Calculations on Mo on Zn's site in wurtzite ZnO [P63mc] (charge +4, atom: Zn with 4 O at 1.90 to 2.37 Å, 3.3 Å from the defect) with r2SCAN yield a net Bader charge on Zn in the ground state of 1.27 e and a defect-induced change in the Bader charge on zinc of 0.00 e.